Task: estimate the PBEsol ΔSCF on r2SCAN+rVV10 geometries result for a surface Ge atom (bonded to H and 2 Ge, and to Al of the adsorbate; 0.3 Å above the adsorbate-free surface's top heavy atom) beside reacted Al(NMe2)3 (inserted into a surface Ge-Si bond) on H/Si$_{0.5}$Ge$_{0.5}$(100)-(2×1) with two H per dimer, one on each atom (surface coverage 0.82 nm⁻²) (remark: its lab check passed, but had no case like this; one random arrangement of the alloy; a 3p hole stands in for the 3d one; other products may be lower).
Answer: Ge 3d5/2 BE (vs. E$_{vac}$ of the adsorbate-free surface, one-point calibration to experiment) 33.48 eV and Ge 3d5/2 CLS relative to the substrate component -0.21 eV

Q: What does HSE06 ΔSCF on r2SCAN+rVV10 geometries give for a surface Ge atom (bonded to 3 Ge, and to N of the adsorbate; 0.6 Å below the adsorbate-free surface's top heavy atom) beside intact adsorbed HNMe2 on clean Ge(100)-p(2×2) with buckled dimers (surface coverage 0.78 nm⁻²) (remark: a 3p hole stands in for the 3d one)?
A: The Ge 3d5/2 BE (vs. E$_{vac}$ of the adsorbate-free surface, one-point calibration to experiment) is 34.22 eV and the Ge 3d5/2 CLS relative to the substrate component is 0.40 eV.

Q: What does r2SCAN ΔSCF on r2SCAN+rVV10 geometries give for a Ge atom (bonded to 4 H) of intact adsorbed GeH4 on pristine (001) facet of m-HfO$_{2}$ (surface coverage 0.95 nm⁻²) (remark: its lab check passed, but had no case like this; the surface is metastable, as it has a lower form; a 3p hole stands in for the 3d one; at best metastable, as a reacted form is lower)?
A: The Ge 3d5/2 BE (vs. E$_{vac}$ of the adsorbate-free surface, one-point calibration to experiment) is 36.69 eV.